Computed values

Crystal	Symmetry	Case	Theory	Remark	Result
celestite (strontium sulphate)	-	-	HSEsol	-	computed minimum direct band gap 7.949 eV
MgZn7O8	Cm	neutral Zn vacancy (V_Zn) (site 1 of 7), 32-atom supercell, elemental reference states	HSE	doubtful: it includes the strain energy of another functional's geometry	E_form 6.80 eV
In4Al4As5Sb3	Cm	-	r²SCAN	-	unit cell dimension a 28.16 Å; unit-cell parameter b 4.283 Å; c 7.428 Å
SnPt2Se6	P-31m	-	optB88-vdW	doubtful	average electron effective mass 0.54 m_e
Pd2AuIn2	P4/mbm	-	r²SCAN	-	near-Fermi-level density of states (DOS, window half-width ≈ 0.2 eV) 0.318 states/eV per atom
Cu3Sn	I4/mmm	Li substituting for Cu (Li_Cu) (site 2 of 2), 1/24 substitution	HSE	-	near-Fermi-level density of states (DOS, window half-width ≈ 0.4 eV) 0.218 states/eV per atom
In4Ga3AlSe8	P-42m	Cd substituting for In (Cd_In), 1/8 substitution	r²SCAN+rVV10	-	near-Fermi-level density of states (DOS, window half-width ≈ 0.4 eV) 0.102 states/eV per atom
Sr3BeN2O	P4/mmm	-	r²SCAN+rVV10	-	V/N 17.0 Å^3/atom